Task: estimate the r2SCAN result for LaMoN3 (P21/m).
Answer: dNN(Mo–N) 1.77 Å and dNN(La–N) 2.45 Å

Task: estimate the r2SCAN result for Na2Sr3ZrO6 (C2/m).
Answer: dNN(Zr–O) 2.16 Å, dNN(Sr–O) 2.43 Å and dNN(Na–O) 2.51 Å